Simulation summary

r²SCAN run on C at the [1-10] Σ11 (332) symmetric tilt grain boundary in bcc Mo, 0.93 nm² per solute atom (remark: not checked against measurements) finished: ΔE_seg,FS from interstitial bulk Mo, minimum-energy site on either fracture surface, negative if bound = -1.46 eV